First-principles data

With r2SCAN, we obtain for lanthanum thulium sulfide (LaTmS2) (R-3m, no. 166) a cell volume per atom of 22.6 Å³ per atom.

Calculations on lanthanum iridium arsenide (LaIr2As2) (P4/nmm, no. 129) with r2SCAN yield a cell volume per atom of 18.7 Å³ per atom.

Calculations on (H3O)MgF3·6H2O (P31c, no. 159) with r2SCAN+D3 yield a cell volume per atom of 8.0 Å³ per atom.

With r2SCAN+rVV10, we obtain for sodium palladium aluminum oxide (NaPd2AlO6) (Cmcm, no. 63) a cell volume per atom of 12.5 Å³ per atom.